Relaxed structures from a DFT study of an ordered alloy with Pb on 1 of 16 W sites in W (Im-3m); neutral W15Pb cell of symmetry Pm-3m, in tension along [100]

They can include metastable forms, forms that only their symmetry keeps from distorting, and reference structures, such as a clean host or a free molecule. Many lattices were held, and may come from another functional.

The crystal with its guest (W15Pb), relaxed in r2SCAN with the lattice free:
{"group": "Pm-3m", "cell": {"a": 6.381}, "sites": [["Pb", "1a", 0, 0, 0], ["W", "1b", 0.5, 0.5, 0.5], ["W", "3c", 0, 0.5, 0.5], ["W", "3d", 0, 0, 0.5], ["W", "8g", 0.2558, 0.2558, 0.2558]]}

The crystal with its guest (W15Pb), relaxed in r2SCAN with its tensile strain held at 1% and its other strains free:
{"group": "P4/mmm", "cell": {"a": 6.362, "c": 6.445}, "sites": [["Pb", "1a", 0, 0, 0], ["W", "1b", 0, 0, 0.5], ["W", "1c", 0.5, 0.5, 0], ["W", "1d", 0.5, 0.5, 0.5], ["W", "2e", 0, 0.5, 0.5], ["W", "2f", 0, 0.5, 0], ["W", "8r", 0.2556, 0.2556, 0.2561]]}

The crystal with its guest (W15Pb), relaxed in r2SCAN with its tensile strain held at 2.5% and its other strains free:
{"group": "P4/mmm", "cell": {"a": 6.333, "c": 6.541}, "sites": [["Pb", "1a", 0, 0, 0], ["W", "1b", 0, 0, 0.5], ["W", "1c", 0.5, 0.5, 0], ["W", "1d", 0.5, 0.5, 0.5], ["W", "2e", 0, 0.5, 0.5], ["W", "2f", 0, 0.5, 0], ["W", "8r", 0.2555, 0.2555, 0.2566]]}

The crystal with its guest (W15Pb), relaxed in r2SCAN with its tensile strain held at 5% and its other strains free:
{"group": "P4/mmm", "cell": {"a": 6.285, "c": 6.7}, "sites": [["Pb", "1a", 0, 0, 0], ["W", "1b", 0, 0, 0.5], ["W", "1c", 0.5, 0.5, 0], ["W", "1d", 0.5, 0.5, 0.5], ["W", "2e", 0, 0.5, 0.5], ["W", "2f", 0, 0.5, 0], ["W", "8r", 0.255, 0.255, 0.2577]]}

The crystal with its guest (W15Pb), relaxed in r2SCAN with its tensile strain held at 7.5% and its other strains free:
{"group": "P4/mmm", "cell": {"a": 6.235, "c": 6.86}, "sites": [["Pb", "1a", 0, 0, 0], ["W", "1b", 0, 0, 0.5], ["W", "1c", 0.5, 0.5, 0], ["W", "1d", 0.5, 0.5, 0.5], ["W", "2e", 0, 0.5, 0.5], ["W", "2f", 0, 0.5, 0], ["W", "8r", 0.2546, 0.2546, 0.2588]]}

The crystal with its guest (W15Pb), relaxed in r2SCAN with its tensile strain held at 10% and its other strains free:
{"group": "P4/mmm", "cell": {"a": 6.182, "c": 7.019}, "sites": [["Pb", "1a", 0, 0, 0], ["W", "1b", 0, 0, 0.5], ["W", "1c", 0.5, 0.5, 0], ["W", "1d", 0.5, 0.5, 0.5], ["W", "2e", 0, 0.5, 0.5], ["W", "2f", 0, 0.5, 0], ["W", "8r", 0.254, 0.254, 0.2602]]}

The crystal with its guest (W15Pb), relaxed in r2SCAN with its tensile strain held at 12.5% and its other strains free:
{"group": "P4/mmm", "cell": {"a": 6.124, "c": 7.179}, "sites": [["Pb", "1a", 0, 0, 0], ["W", "1b", 0, 0, 0.5], ["W", "1c", 0.5, 0.5, 0], ["W", "1d", 0.5, 0.5, 0.5], ["W", "2e", 0, 0.5, 0.5], ["W", "2f", 0, 0.5, 0], ["W", "8r", 0.2534, 0.2534, 0.2616]]}

The crystal with its guest (W15Pb), relaxed in r2SCAN with its tensile strain held at 15% and its other strains free:
{"group": "P4/mmm", "cell": {"a": 6.069, "c": 7.338}, "sites": [["Pb", "1a", 0, 0, 0], ["W", "1b", 0, 0, 0.5], ["W", "1c", 0.5, 0.5, 0], ["W", "1d", 0.5, 0.5, 0.5], ["W", "2e", 0, 0.5, 0.5], ["W", "2f", 0, 0.5, 0], ["W", "8r", 0.2531, 0.2531, 0.2628]]}

The crystal with its guest (W15Pb), relaxed in r2SCAN with its tensile strain held at 20% and its other strains free:
{"group": "P4/mmm", "cell": {"a": 5.946, "c": 7.657}, "sites": [["Pb", "1a", 0, 0, 0], ["W", "1b", 0, 0, 0.5], ["W", "1c", 0.5, 0.5, 0], ["W", "1d", 0.5, 0.5, 0.5], ["W", "2e", 0, 0.5, 0.5], ["W", "2f", 0, 0.5, 0], ["W", "8r", 0.2529, 0.2529, 0.2627]]}

The crystal with its guest (W15Pb), relaxed in r2SCAN with its tensile strain held at 18.75% and its other strains free:
{"group": "P4/mmm", "cell": {"a": 5.984, "c": 7.578}, "sites": [["Pb", "1a", 0, 0, 0], ["W", "1b", 0, 0, 0.5], ["W", "1c", 0.5, 0.5, 0], ["W", "1d", 0.5, 0.5, 0.5], ["W", "2e", 0, 0.5, 0.5], ["W", "2f", 0, 0.5, 0], ["W", "8r", 0.2528, 0.2528, 0.2639]]}

The crystal with its guest (W15Pb), relaxed in r2SCAN with its tensile strain held at 17.5% and its other strains free:
{"group": "P4/mmm", "cell": {"a": 6.013, "c": 7.498}, "sites": [["Pb", "1a", 0, 0, 0], ["W", "1b", 0, 0, 0.5], ["W", "1c", 0.5, 0.5, 0], ["W", "1d", 0.5, 0.5, 0.5], ["W", "2e", 0, 0.5, 0.5], ["W", "2f", 0, 0.5, 0], ["W", "8r", 0.2529, 0.2529, 0.2638]]}

The crystal with its guest (W15Pb), relaxed in PBEsol with the lattice free:
{"group": "Pm-3m", "cell": {"a": 6.355}, "sites": [["Pb", "1a", 0, 0, 0], ["W", "1b", 0.5, 0.5, 0.5], ["W", "3c", 0, 0.5, 0.5], ["W", "3d", 0, 0, 0.5], ["W", "8g", 0.2558, 0.2558, 0.2558]]}

The crystal with its guest (W15Pb), relaxed in PBEsol with its tensile strain held at 1% and its other strains free:
{"group": "P4/mmm", "cell": {"a": 6.335, "c": 6.419}, "sites": [["Pb", "1a", 0, 0, 0], ["W", "1b", 0, 0, 0.5], ["W", "1c", 0.5, 0.5, 0], ["W", "1d", 0.5, 0.5, 0.5], ["W", "2e", 0, 0.5, 0.5], ["W", "2f", 0, 0.5, 0], ["W", "8r", 0.2557, 0.2557, 0.2561]]}

The crystal with its guest (W15Pb), relaxed in PBEsol with its tensile strain held at 2.5% and its other strains free:
{"group": "P4/mmm", "cell": {"a": 6.306, "c": 6.514}, "sites": [["Pb", "1a", 0, 0, 0], ["W", "1b", 0, 0, 0.5], ["W", "1c", 0.5, 0.5, 0], ["W", "1d", 0.5, 0.5, 0.5], ["W", "2e", 0, 0.5, 0.5], ["W", "2f", 0, 0.5, 0], ["W", "8r", 0.2555, 0.2555, 0.2566]]}

The crystal with its guest (W15Pb), relaxed in PBEsol with its tensile strain held at 5% and its other strains free:
{"group": "P4/mmm", "cell": {"a": 6.256, "c": 6.673}, "sites": [["Pb", "1a", 0, 0, 0], ["W", "1b", 0, 0, 0.5], ["W", "1c", 0.5, 0.5, 0], ["W", "1d", 0.5, 0.5, 0.5], ["W", "2e", 0, 0.5, 0.5], ["W", "2f", 0, 0.5, 0], ["W", "8r", 0.255, 0.255, 0.2577]]}

The crystal with its guest (W15Pb), relaxed in PBEsol with its tensile strain held at 7.5% and its other strains free:
{"group": "P4/mmm", "cell": {"a": 6.206, "c": 6.832}, "sites": [["Pb", "1a", 0, 0, 0], ["W", "1b", 0, 0, 0.5], ["W", "1c", 0.5, 0.5, 0], ["W", "1d", 0.5, 0.5, 0.5], ["W", "2e", 0, 0.5, 0.5], ["W", "2f", 0, 0.5, 0], ["W", "8r", 0.2545, 0.2545, 0.2588]]}

The crystal with its guest (W15Pb), relaxed in PBEsol with its tensile strain held at 10% and its other strains free:
{"group": "P4/mmm", "cell": {"a": 6.15, "c": 6.991}, "sites": [["Pb", "1a", 0, 0, 0], ["W", "1b", 0, 0, 0.5], ["W", "1c", 0.5, 0.5, 0], ["W", "1d", 0.5, 0.5, 0.5], ["W", "2e", 0, 0.5, 0.5], ["W", "2f", 0, 0.5, 0], ["W", "8r", 0.254, 0.254, 0.2602]]}

The crystal with its guest (W15Pb), relaxed in PBEsol with its tensile strain held at 12.5% and its other strains free:
{"group": "P4/mmm", "cell": {"a": 6.092, "c": 7.15}, "sites": [["Pb", "1a", 0, 0, 0], ["W", "1b", 0, 0, 0.5], ["W", "1c", 0.5, 0.5, 0], ["W", "1d", 0.5, 0.5, 0.5], ["W", "2e", 0, 0.5, 0.5], ["W", "2f", 0, 0.5, 0], ["W", "8r", 0.2533, 0.2533, 0.2615]]}

The crystal with its guest (W15Pb), relaxed in PBEsol with its tensile strain held at 17.5% and its other strains free:
{"group": "P4/mmm", "cell": {"a": 5.977, "c": 7.468}, "sites": [["Pb", "1a", 0, 0, 0], ["W", "1b", 0, 0, 0.5], ["W", "1c", 0.5, 0.5, 0], ["W", "1d", 0.5, 0.5, 0.5], ["W", "2e", 0, 0.5, 0.5], ["W", "2f", 0, 0.5, 0], ["W", "8r", 0.2531, 0.2531, 0.2633]]}

The crystal with its guest (W15Pb), relaxed in PBEsol with its tensile strain held at 20% and its other strains free:
{"group": "P4/mmm", "cell": {"a": 5.9, "c": 7.627}, "sites": [["Pb", "1a", 0, 0, 0], ["W", "1b", 0, 0, 0.5], ["W", "1c", 0.5, 0.5, 0], ["W", "1d", 0.5, 0.5, 0.5], ["W", "2e", 0, 0.5, 0.5], ["W", "2f", 0, 0.5, 0], ["W", "8r", 0.2536, 0.2536, 0.2604]]}

The crystal with its guest (W15Pb), relaxed in PBEsol with its tensile strain held at 15% and its other strains free:
{"group": "P4/mmm", "cell": {"a": 6.034, "c": 7.309}, "sites": [["Pb", "1a", 0, 0, 0], ["W", "1b", 0, 0, 0.5], ["W", "1c", 0.5, 0.5, 0], ["W", "1d", 0.5, 0.5, 0.5], ["W", "2e", 0, 0.5, 0.5], ["W", "2f", 0, 0.5, 0], ["W", "8r", 0.2532, 0.2532, 0.2626]]}

The crystal with its guest (W15Pb), relaxed in RPBE with the lattice free:
{"group": "Pm-3m", "cell": {"a": 6.443}, "sites": [["Pb", "1a", 0, 0, 0], ["W", "1b", 0.5, 0.5, 0.5], ["W", "3c", 0, 0.5, 0.5], ["W", "3d", 0, 0, 0.5], ["W", "8g", 0.256, 0.256, 0.256]]}

The crystal with its guest (W15Pb), relaxed in RPBE with its tensile strain held at 1% and its other strains free:
{"group": "P4/mmm", "cell": {"a": 6.423, "c": 6.507}, "sites": [["Pb", "1a", 0, 0, 0], ["W", "1b", 0, 0, 0.5], ["W", "1c", 0.5, 0.5, 0], ["W", "1d", 0.5, 0.5, 0.5], ["W", "2e", 0, 0.5, 0.5], ["W", "2f", 0, 0.5, 0], ["W", "8r", 0.2558, 0.2558, 0.2563]]}

The crystal with its guest (W15Pb), relaxed in RPBE with its tensile strain held at 2.5% and its other strains free:
{"group": "P4/mmm", "cell": {"a": 6.393, "c": 6.604}, "sites": [["Pb", "1a", 0, 0, 0], ["W", "1b", 0, 0, 0.5], ["W", "1c", 0.5, 0.5, 0], ["W", "1d", 0.5, 0.5, 0.5], ["W", "2e", 0, 0.5, 0.5], ["W", "2f", 0, 0.5, 0], ["W", "8r", 0.2557, 0.2557, 0.2568]]}

The crystal with its guest (W15Pb), relaxed in RPBE with its tensile strain held at 5% and its other strains free:
{"group": "P4/mmm", "cell": {"a": 6.344, "c": 6.765}, "sites": [["Pb", "1a", 0, 0, 0], ["W", "1b", 0, 0, 0.5], ["W", "1c", 0.5, 0.5, 0], ["W", "1d", 0.5, 0.5, 0.5], ["W", "2e", 0, 0.5, 0.5], ["W", "2f", 0, 0.5, 0], ["W", "8r", 0.2552, 0.2552, 0.258]]}

The crystal with its guest (W15Pb), relaxed in RPBE with its tensile strain held at 7.5% and its other strains free:
{"group": "P4/mmm", "cell": {"a": 6.292, "c": 6.926}, "sites": [["Pb", "1a", 0, 0, 0], ["W", "1b", 0, 0, 0.5], ["W", "1c", 0.5, 0.5, 0], ["W", "1d", 0.5, 0.5, 0.5], ["W", "2e", 0, 0.5, 0.5], ["W", "2f", 0, 0.5, 0], ["W", "8r", 0.2547, 0.2547, 0.2592]]}

The crystal with its guest (W15Pb), relaxed in RPBE with its tensile strain held at 10% and its other strains free:
{"group": "P4/mmm", "cell": {"a": 6.237, "c": 7.087}, "sites": [["Pb", "1a", 0, 0, 0], ["W", "1b", 0, 0, 0.5], ["W", "1c", 0.5, 0.5, 0], ["W", "1d", 0.5, 0.5, 0.5], ["W", "2e", 0, 0.5, 0.5], ["W", "2f", 0, 0.5, 0], ["W", "8r", 0.2542, 0.2542, 0.2606]]}

The crystal with its guest (W15Pb), relaxed in RPBE with its tensile strain held at 12.5% and its other strains free:
{"group": "P4/mmm", "cell": {"a": 6.178, "c": 7.248}, "sites": [["Pb", "1a", 0, 0, 0], ["W", "1b", 0, 0, 0.5], ["W", "1c", 0.5, 0.5, 0], ["W", "1d", 0.5, 0.5, 0.5], ["W", "2e", 0, 0.5, 0.5], ["W", "2f", 0, 0.5, 0], ["W", "8r", 0.2536, 0.2536, 0.262]]}

The crystal with its guest (W15Pb), relaxed in RPBE with its tensile strain held at 15% and its other strains free:
{"group": "P4/mmm", "cell": {"a": 6.122, "c": 7.409}, "sites": [["Pb", "1a", 0, 0, 0], ["W", "1b", 0, 0, 0.5], ["W", "1c", 0.5, 0.5, 0], ["W", "1d", 0.5, 0.5, 0.5], ["W", "2e", 0, 0.5, 0.5], ["W", "2f", 0, 0.5, 0], ["W", "8r", 0.2533, 0.2533, 0.2635]]}

The crystal with its guest (W15Pb), relaxed in RPBE with its tensile strain held at 17.5% and its other strains free:
{"group": "P4/mmm", "cell": {"a": 6.066, "c": 7.57}, "sites": [["Pb", "1a", 0, 0, 0], ["W", "1b", 0, 0, 0.5], ["W", "1c", 0.5, 0.5, 0], ["W", "1d", 0.5, 0.5, 0.5], ["W", "2e", 0, 0.5, 0.5], ["W", "2f", 0, 0.5, 0], ["W", "8r", 0.2532, 0.2532, 0.2644]]}

The crystal with its guest (W15Pb), relaxed in RPBE with its tensile strain held at 20% and its other strains free:
{"group": "P4/mmm", "cell": {"a": 5.994, "c": 7.731}, "sites": [["Pb", "1a", 0, 0, 0], ["W", "1b", 0, 0, 0.5], ["W", "1c", 0.5, 0.5, 0], ["W", "1d", 0.5, 0.5, 0.5], ["W", "2e", 0, 0.5, 0.5], ["W", "2f", 0, 0.5, 0], ["W", "8r", 0.2534, 0.2534, 0.2623]]}

The crystal with its guest (W15Pb), relaxed in RPBE with its tensile strain held at 18.75% and its other strains free:
{"group": "P4/mmm", "cell": {"a": 6.034, "c": 7.651}, "sites": [["Pb", "1a", 0, 0, 0], ["W", "1b", 0, 0, 0.5], ["W", "1c", 0.5, 0.5, 0], ["W", "1d", 0.5, 0.5, 0.5], ["W", "2e", 0, 0.5, 0.5], ["W", "2f", 0, 0.5, 0], ["W", "8r", 0.2532, 0.2532, 0.264]]}

The crystal with its guest (W15Pb), relaxed in RPBE with its tensile strain held at 16.46% and its other strains free:
{"group": "P4/mmm", "cell": {"a": 6.089, "c": 7.503}, "sites": [["Pb", "1a", 0, 0, 0], ["W", "1b", 0, 0, 0.5], ["W", "1c", 0.5, 0.5, 0], ["W", "1d", 0.5, 0.5, 0.5], ["W", "2e", 0, 0.5, 0.5], ["W", "2f", 0, 0.5, 0], ["W", "8r", 0.2532, 0.2532, 0.2639]]}
